Q: What does HSE06 ΔSCF on r2SCAN+rVV10 geometries give for a Si atom (in C3H9O4Si; bonded to 2 O and C, and to O of the surface) of the adsorbed product of the step O-SiMe2(OMe)* + O3 → O-SiMe(OMe)(OOOMe)* (earlier: SiMe2(OMe)2 binds at O-H and loses OMe as MeOH) on SiO₂(101) (α-cristobalite, single SiOH: 4.9 nm⁻²) (θ = 0.61 nm⁻²) (remark: its lab check passed, but had no case like this; the product may have lower forms)?
A: The Si 2p3/2 BE (vs. E_vac of the adsorbate-free surface, one-point calibration to experiment) is 108.20 eV and the Si 2p3/2 chemical shift referenced to the substrate's own Si 2p3/2 line is -0.49 eV.

Q: What does HSE06 ΔSCF on r2SCAN+rVV10 geometries give for a surface Si atom (bonded to 3 Si, and to S of the adsorbate; 0.2 Å above the adsorbate-free surface's top heavy atom) beside reacted EtSH (split into C2H5S (on Si) and H (on Si)) on adsorbate-free Si(111) (2×2) surface with adatoms and rest atoms (θ = 0.65 nm⁻²) (remark: its lab check passed, but had no case like this; the real surface's full reconstruction is left out; other products may be lower)?
A: The Si 2p3/2 BE (vs. E_vac of the adsorbate-free surface, one-point calibration to experiment) is 104.79 eV and the Si 2p3/2 chemical shift referenced to the substrate's own Si 2p3/2 line is 0.69 eV.

Task: estimate the PBEsol ΔSCF on r2SCAN+rVV10 geometries result for a surface Si atom (bonded to 3 N, and to N of the adsorbate; 1.2 Å below the adsorbate-free surface's top heavy atom) beside reacted Zr(NMe2)4 (split into C6H18FN3Zr (with F from the slab, with no bond to the surface) and C2H6N (on Si)) on β-Si₃N₄(0001) slab with 6.0 F and 6.0 NH per nm² on its surface (θ = 0.67 nm⁻²) (remark: its lab check passed, but had no case like this; other products may be lower).
Answer: Si 2p3/2 BE (vs. E_vac of the adsorbate-free surface, one-point calibration to experiment) 106.54 eV and Si 2p3/2 chemical shift referenced to the substrate's own Si 2p3/2 line -0.09 eV

Task: estimate the PBEsol ΔSCF on r2SCAN+rVV10 geometries result for a Si atom (in Cl3Si; bonded to 3 Cl, and to 2 O of the surface) of reacted SiCl4 (split into Cl3Si (on Hf and O) and Cl (with no bond to the surface)) on hydroxylated m-HfO₂(1̄11) with 2.3 terminal OH, 2.3 bridging OH and 2.3 H₂O per nm² (θ = 0.76 nm⁻²) (remark: its lab check passed, but had no case like this; other products may be lower).
Answer: Si 2p3/2 BE (vs. E_vac of the adsorbate-free surface, one-point calibration to experiment) 107.21 eV

Task: estimate the RPBE ΔSCF on r2SCAN+rVV10 geometries result for a surface Si atom (bonded to Si and 4 Ti, and to Ti of the adsorbate; 0.1 Å below the adsorbate-free surface's top heavy atom; one of 2 alike) beside intact adsorbed TiF4 on bare C54-TiSi2(001) (coverage 0.64 per nm²) (remark: its lab check passed, but had no case like this; the thin slab distorts; the surface is metastable, as it has a lower form).
Answer: Si 2p3/2 BE (vs. E_F, one-point calibration to experiment) 99.01 eV and Si 2p3/2 chemical shift referenced to the substrate's own Si 2p3/2 line -0.07 eV

Q: What does HSE06 ΔSCF on r2SCAN+rVV10 geometries give for a Si atom (bonded to H and 3 C) of intact adsorbed SiHMe3 on a-Al₂O₃ with F coverage of 7.2 nm⁻² (θ = 0.90 nm⁻²) (remark: its lab check passed, but had no case like this; one small patch, and a learned potential made the glass; the surface is metastable, as it has a lower form)?
A: The Si 2p3/2 BE (vs. E_vac of the adsorbate-free surface, one-point calibration to experiment) is 107.04 eV.

Q: What does PBEsol ΔSCF on r2SCAN+rVV10 geometries give for a surface Si atom (bonded to 3 Ge, and to F of the adsorbate; 0.5 Å below the adsorbate-free surface's top heavy atom) beside reacted BF3 (split into BF2 (on Ge) and F (on Si)) on bare Si0.5Ge0.5(100), with buckled dimers (p(2×2)) (coverage 0.82 per nm²) (remark: its lab check passed, but had no case like this; one random arrangement of the alloy; other products may be lower)?
A: The Si 2p3/2 BE (vs. E_vac of the adsorbate-free surface, one-point calibration to experiment) is 105.26 eV and the Si 2p3/2 chemical shift referenced to the substrate's own Si 2p3/2 line is 0.97 eV.

Task: estimate the r2SCAN ΔSCF on r2SCAN+rVV10 geometries result for a Si atom (in C6H14NSi; bonded to N, and to 4 Ta of the surface) of reacted SiH3(NiPr2) (split into C6H14NSi (on Ta) and 3 × H (on Ta)) on bare Ta(110) surface (θ = 0.81 nm⁻²) (remark: its lab check passed, but had no case like this; other products may be lower).
Answer: Si 2p3/2 BE (vs. E_F, one-point calibration to experiment) 98.48 eV

Task: estimate the r2SCAN ΔSCF on r2SCAN+rVV10 geometries result for a surface Si atom (bonded to 4 Ni, and to Cl and Nb of the adsorbate; 0.2 Å above the adsorbate-free surface's top heavy atom) beside reacted NbCl5 (split into Cl3Nb (on Ni and Si), Cl (on Si) and Cl (on Ni and Si)) on clean NiSi(010) surface (indexed in Pnma with b as the shortest axis) (θ = 0.89 nm⁻²) (remark: its lab check passed, but had no case like this; the thin slab distorts; the surface is metastable, as it has a lower form; other products may be lower).
Answer: Si 2p3/2 BE (vs. E_F, one-point calibration to experiment) 99.50 eV, Si 2p3/2 chemical shift referenced to the substrate's own Si 2p3/2 line -0.06 eV, initial-state component of the Si 2p3/2 binding energy shift with respect to the substrate line -0.03 eV and final-state component of the Si 2p3/2 CLS (referenced to the substrate line) -0.03 eV

Task: estimate the RPBE ΔSCF on r2SCAN+rVV10 geometries result for a surface Si atom (bonded to 3 Co and 2 Si, and to Cl of the adsorbate; level with the adsorbate-free surface's top heavy atom) beside intact adsorbed MoOCl4 on clean CoSi₂(111) with the surface stacking sequence Si/Co/Si (θ = 0.91 nm⁻²) (remark: its lab check passed, but had no case like this; partly dissociated, with a bond stretched by over 18%; at best metastable, as a reacted form is lower).
Answer: Si 2p3/2 BE (vs. E_F, one-point calibration to experiment) 99.59 eV and Si 2p3/2 chemical shift referenced to the substrate's own Si 2p3/2 line 0.10 eV

Task: estimate the HSE06 ΔSCF on r2SCAN+rVV10 geometries result for a Si atom (bonded to H and 3 Cl, and to O of the surface) of intact adsorbed SiHCl3 on hydroxylated anatase TiO₂(001) slab with 4.7 terminally bound OH per nm² of surface (θ = 0.78 nm⁻²) (remark: its lab check passed, but had no case like this; the real surface's full reconstruction is left out).
Answer: Si 2p3/2 BE (vs. E_vac of the adsorbate-free surface, one-point calibration to experiment) 108.25 eV